Calculated properties

We ran r2SCAN-D4//ωB97X-D3(BJ) on the H-loss channel forming GaH(NH2)⁻ in DEA to gaseous GaH2(NH2) (remark: not checked against measurements) and found that its thermochemical threshold energy at 0 K is 2.26 eV. When the gas-phase reaction HN(CH3)2 + Si(OCH3)(OSiH3)3 → CH3OH + Si(OSiH3)3(N(CH3)2) (second reactant: a molecular model of a methoxy group; surface modeled: silica) is calculated with ωB97M-V//ωB97X-D3(BJ) (remark: not checked against measurements), the transition-state enthalpy at 298 K (relative to the separated reactants, singlet path, step 1 of 2) is 79.6 kJ/mol. When the gas-phase electron–CBrI3 collision process yielding the CI3⁺ fragment ion, a neutral Br atom and 2 free electrons is calculated with CCSD(T)//ωB97X-D3(BJ), the thermochemical threshold energy at 0 K is 9.60 eV. When the reaction Rh(cod)(Cp)* → Rh(cyclo[CCHCHCHCH])(cod)* + H* on Rh(111) precovered with 5.1 H per nm² (1.57 nm² cell, cod: 1,5-cyclooctadiene) is calculated with r2SCAN+rVV10//rev-vdW-DF2 (remark: the same calculation in rev-vdW-DF2 missed its lab check on clean surfaces' barriers; the barrier may be too high, as the path starts above the reactants' lowest state; any barrier to entering the layer is left out; the slab's lower magnetic state isn't used), the energy of the transition state relative to the gas-phase reactant is -1.35 eV.